Simulation summary

formula	space group	case	theory	result
TaV2N	C2/m	-	MACE-MPA-0 (machine-learned potential)	bulk elastic modulus 184 GPa
Mn6InGaC2	Fm-3m	+2% uniaxial strain along [001]	r2SCAN meta-GGA	total magnetic moment per atom 1.98 μB per atom